First-principles data

ZrPt2S2Se4 [P3m1], +3% shear strain between [11-20] and [1-100]
functional: rev-vdW-DF2
density of states within about 0.2 eV of the Fermi level: 0.125 states/eV per atom

HfMo2Se5Te [Cm]
functional: mTASK
density of states within about 0.2 eV of the Fermi level: 0.129 states/eV per atom